DFT results

crystal & space group & method & result \\
\hline
TlIn4I4Br & Immm & GGA-PBEsol & shear modulus (VRH average) 6.61 GPa; aggregate Young's modulus Y (VRH) 17.68 GPa; largest normal-mode wavenumber at the simulation cell's Brillouin-zone center 89.67 1/cm; energy relative to the composition-weighted average of TlIn4I5 and TlIn4Br5 in their Immm forms 2.659 meV per atom; νH 0.338; longitudinal sound speed in the polycrystalline material 2.238 km s⁻¹ \\
ordered Hg0.6Zn0.4Te & Imm2, no. 44 & Stillinger-Weber (force field) & shear modulus (VRH average) 16.25 GPa; aggregate Young's modulus Y (VRH) 43.62 GPa; νH 0.342; longitudinal sound speed in the polycrystalline material 3.060 km s⁻¹; transverse sound velocity vt of the polycrystalline aggregate 1.499 km s⁻¹; elastic Debye temperature θD 158.7 K \\
InGa6As7 & I-4m2, no. 119 & GGA-PBEsol & shear modulus (VRH average) 39.76 GPa; aggregate Young's modulus Y (VRH) 99.52 GPa; elastic stiffness constant C11 126.9 GPa; elastic stiffness constant C12 24.24 GPa; elastic stiffness constant C13 48.50 GPa \\
MoAlSb & I4mm, no. 107 & PET-OMAD-S (machine-learned potential) & shear modulus (VRH average) 115.4 GPa; aggregate Young's modulus Y (VRH) 275.3 GPa; elastic stiffness constant C11 263.1 GPa; elastic stiffness constant C12 95.23 GPa; elastic stiffness constant C13 78.21 GPa; elastic stiffness constant C33 314.9 GPa \\
CdSiPBi & I212121, no. 24 & GGA-PBEsol & shear modulus (VRH average) 21.96 GPa; aggregate Young's modulus Y (VRH) 58.10 GPa; largest normal-mode wavenumber at the simulation cell's Brillouin-zone center 412.7 1/cm; νH 0.323; longitudinal sound speed in the polycrystalline material 3.726 km s⁻¹; transverse sound velocity vt of the polycrystalline aggregate 1.907 km s⁻¹ \\
HfPtS3Se & Cm, no. 8 & rVV10 & shear modulus (VRH average) 20.55 GPa; aggregate Young's modulus Y (VRH) 52.18 GPa; νH 0.270 \\
AuCu4In & F-43m & PET-OMat-S (machine-learned potential) & shear modulus (VRH average) 26.67 GPa; aggregate Young's modulus Y (VRH) 74.10 GPa; elastic stiffness constant C11 140.1 GPa; elastic stiffness constant C12 97.28 GPa; elastic stiffness constant C44 30.91 GPa; νH 0.389 \\
AlNi4Sb & F-43m, no. 216 & GGA-PBEsol & shear modulus (VRH average) 53.15 GPa; aggregate Young's modulus Y (VRH) 144.2 GPa; elastic stiffness constant C11 207.7 GPa; elastic stiffness constant C12 148.3 GPa; elastic stiffness constant C44 78.48 GPa; νH 0.357 \\
ordered Hg0.5Cd0.5S0.75Te0.25 & R3m, no. 160 & GGA-PBEsol & shear modulus (VRH average) 14.63 GPa; aggregate Young's modulus Y (VRH) 40.26 GPa; elastic stiffness constant C11 78.65 GPa; elastic stiffness constant C12 43.94 GPa; elastic stiffness constant C13 38.35 GPa; elastic stiffness constant C33 86.62 GPa \\
Ca3LaPd2Zn4 & C2, no. 5 & PET-OMAD-S (machine-learned potential) & shear modulus (VRH average) 22.51 GPa; aggregate Young's modulus Y (VRH) 59.55 GPa; largest normal-mode wavenumber at the simulation cell's Brillouin-zone center 230.7 1/cm; energy relative to the composition-weighted average of Ca2PdZn2 and La2PdZn2 in their Immm forms 19.51 meV per atom; νH 0.323; longitudinal sound speed in the polycrystalline material 3.896 km s⁻¹ \\
ScAgTe2 & P-421m, no. 113 & r²SCAN & shear modulus (VRH average) 23.36 GPa; aggregate Young's modulus Y (VRH) 60.84 GPa; elastic stiffness constant C11 72.61 GPa; elastic stiffness constant C12 36.11 GPa; elastic stiffness constant C13 43.63 GPa \\
Ag2Cd2I3Cl3 & Cm & GGA-PBEsol & shear modulus (VRH average) 5.78 GPa; aggregate Young's modulus Y (VRH) 15.94 GPa; largest normal-mode wavenumber at the simulation cell's Brillouin-zone center 193.7 1/cm; energy relative to the composition-weighted average of AgCdCl3 and AgCdI3 in their C2/m forms 27.08 meV per atom; νH 0.380; longitudinal sound speed in the polycrystalline material 2.377 km s⁻¹ \\
K2AuBr2Cl2 & Cmmm & optB88-vdW & shear modulus (VRH average) 8.66 GPa; aggregate Young's modulus Y (VRH) 22.04 GPa; largest normal-mode wavenumber at the simulation cell's Brillouin-zone center 257.9 1/cm; νH 0.272; longitudinal sound speed in the polycrystalline material 2.660 km s⁻¹; transverse sound velocity vt of the polycrystalline aggregate 1.489 km s⁻¹ \\
NbNi5 & Cmmm & MACE-MPA-0 (machine-learned potential) & shear modulus (VRH average) 95.57 GPa; aggregate Young's modulus Y (VRH) 249.1 GPa; νH 0.303; longitudinal sound speed in the polycrystalline material 6.155 km s⁻¹; transverse sound velocity vt of the polycrystalline aggregate 3.273 km s⁻¹; elastic Debye temperature θD 475.8 K \\
ordered LiI0.25Cl0.25Br0.5 & I-4, no. 82 & vdW-DF-cx & shear modulus (VRH average) 5.00 GPa; aggregate Young's modulus Y (VRH) 13.74 GPa; largest normal-mode wavenumber at the simulation cell's Brillouin-zone center 385.6 1/cm; energy relative to the composition-weighted average of Li2ClBr and Li2IBr in their I-42d forms 6.435 meV per atom; νH 0.374; longitudinal sound speed in the polycrystalline material 3.015 km s⁻¹ \\
Ba2ZnTe2F2 & P-4m2, no. 115 & SevenNet-0 (machine-learned potential) & shear modulus (VRH average) 14.41 GPa; aggregate Young's modulus Y (VRH) 38.14 GPa; elastic stiffness constant C11 75.81 GPa; elastic stiffness constant C12 28.26 GPa; elastic stiffness constant C13 31.84 GPa; elastic stiffness constant C33 31.45 GPa \\
zinc metasilicate & P-1, no. 2 & MACE-MPA-0 (machine-learned potential) & shear modulus (VRH average) 28.58 GPa; aggregate Young's modulus Y (VRH) 75.42 GPa; νH 0.320; longitudinal sound speed in the polycrystalline material 5.466 km s⁻¹; transverse sound velocity vt of the polycrystalline aggregate 2.815 km s⁻¹; elastic Debye temperature θD 398.8 K \\
Rb2AuH5 & I4mm, no. 107 & PET-OMAD-S (machine-learned potential) & shear modulus (VRH average) 5.84 GPa; aggregate Young's modulus Y (VRH) 15.09 GPa; elastic stiffness constant C11 19.67 GPa; elastic stiffness constant C12 7.88 GPa; elastic stiffness constant C13 8.60 GPa; elastic stiffness constant C33 19.93 GPa \\
SrLaPt2Zn2 & P-3m1, no. 164 & GGA-PBEsol & shear modulus (VRH average) 14.67 GPa; aggregate Young's modulus Y (VRH) 41.24 GPa; elastic stiffness constant C11 116.5 GPa; elastic stiffness constant C12 102.8 GPa; elastic stiffness constant C13 50.12 GPa; elastic stiffness constant C33 71.73 GPa \\
Mg6Tl2N & Fm-3m, no. 225 & PET-OMAD-S (machine-learned potential) & shear modulus (VRH average) 23.17 GPa; aggregate Young's modulus Y (VRH) 60.21 GPa; elastic stiffness constant C11 72.27 GPa; elastic stiffness constant C12 38.89 GPa; elastic stiffness constant C44 28.86 GPa; νH 0.299 \\
TiIn & P4/mmm & PET-OMAD-S (machine-learned potential) & shear modulus (VRH average) 52.73 GPa; aggregate Young's modulus Y (VRH) 134.1 GPa; elastic stiffness constant C11 174.4 GPa; elastic stiffness constant C12 50.72 GPa; elastic stiffness constant C13 71.40 GPa; elastic stiffness constant C33 143.1 GPa \\
Mg2Pt5Cu & I4/mmm, no. 139 & EAM (force field) & shear modulus (VRH average) 55.96 GPa; aggregate Young's modulus Y (VRH) 153.4 GPa; elastic stiffness constant C11 325.2 GPa; elastic stiffness constant C12 136.3 GPa; elastic stiffness constant C13 173.5 GPa; elastic stiffness constant C33 204.6 GPa \\
Zr3AuZn2 & P4/mmm, no. 123 & MACE-MPA-0 (machine-learned potential) & shear modulus (VRH average) 29.02 GPa; aggregate Young's modulus Y (VRH) 79.61 GPa; elastic stiffness constant C11 123.0 GPa; elastic stiffness constant C12 95.54 GPa; elastic stiffness constant C13 99.91 GPa; elastic stiffness constant C33 103.6 GPa \\
MgHg2Zn2Te5 & Imm2 & PET-OMAD-S (machine-learned potential) & shear modulus (VRH average) 14.74 GPa; aggregate Young's modulus Y (VRH) 39.61 GPa; νH 0.344; longitudinal sound speed in the polycrystalline material 3.140 km s⁻¹; transverse sound velocity vt of the polycrystalline aggregate 1.533 km s⁻¹; elastic Debye temperature θD 162.2 K \\
K2GaH5 & P4/mmm, no. 123 & PET-MAD-S 1.6+D3(BJ) (machine-learned potential) & shear modulus (VRH average) 13.35 GPa; aggregate Young's modulus Y (VRH) 32.46 GPa; elastic stiffness constant C11 37.56 GPa; elastic stiffness constant C12 -2.37 GPa; elastic stiffness constant C13 13.62 GPa; elastic stiffness constant C33 62.57 GPa \\
K2Cu2SeTe & P-6m2 & PET-MAD-S 1.6 (machine-learned potential) & shear modulus (VRH average) 22.26 GPa; aggregate Young's modulus Y (VRH) 55.11 GPa; elastic stiffness constant C11 91.78 GPa; elastic stiffness constant C12 33.70 GPa; elastic stiffness constant C13 13.20 GPa; elastic stiffness constant C33 42.57 GPa \\
CsNa2SbS4 & I-42m, no. 121 & PET-OMat-S (machine-learned potential) & shear modulus (VRH average) 7.94 GPa; aggregate Young's modulus Y (VRH) 20.92 GPa; elastic stiffness constant C11 39.48 GPa; elastic stiffness constant C12 17.02 GPa; elastic stiffness constant C13 12.25 GPa; elastic stiffness constant C33 20.61 GPa \\
Fr2Na3I2Cl3 & Cm, no. 8 & r²SCAN & shear modulus (VRH average) 6.03 GPa; aggregate Young's modulus Y (VRH) 15.86 GPa; largest normal-mode wavenumber at the simulation cell's Brillouin-zone center 215.2 1/cm; energy relative to the composition-weighted average of Fr2Na3I5 and Fr2Na3Cl5 in their C2/m forms 12.92 meV per atom; νH 0.314; longitudinal sound speed in the polycrystalline material 2.381 km s⁻¹ \\
BeZn4SeTe4 & Imm2, no. 44 & MACE-MPA-0 (machine-learned potential) & shear modulus (VRH average) 22.58 GPa; aggregate Young's modulus Y (VRH) 58.69 GPa; νH 0.300; longitudinal sound speed in the polycrystalline material 3.867 km s⁻¹; transverse sound velocity vt of the polycrystalline aggregate 2.068 km s⁻¹; elastic Debye temperature θD 229.1 K \\
ordered Hg0.25Zn0.75Se0.75Te0.25 & Pmm2, no. 25 & PET-OMAD-S (machine-learned potential) & shear modulus (VRH average) 22.70 GPa; aggregate Young's modulus Y (VRH) 59.96 GPa; νH 0.321; longitudinal sound speed in the polycrystalline material 3.707 km s⁻¹; transverse sound velocity vt of the polycrystalline aggregate 1.905 km s⁻¹; elastic Debye temperature θD 216.5 K \\
MgHg2Se2Te & Imm2 & PET-OMat-S (machine-learned potential) & shear modulus (VRH average) 13.07 GPa; aggregate Young's modulus Y (VRH) 35.19 GPa; νH 0.346; longitudinal sound speed in the polycrystalline material 2.985 km s⁻¹; transverse sound velocity vt of the polycrystalline aggregate 1.450 km s⁻¹; elastic Debye temperature θD 153.4 K \\
AcGaF6 & R-3m, no. 166 & PET-MAD-S 1.6+D3(BJ) (machine-learned potential) & shear modulus (VRH average) 54.82 GPa; aggregate Young's modulus Y (VRH) 141.0 GPa; elastic stiffness constant C11 189.4 GPa; elastic stiffness constant C12 72.45 GPa; elastic stiffness constant C13 57.20 GPa; elastic stiffness constant C33 237.9 GPa \\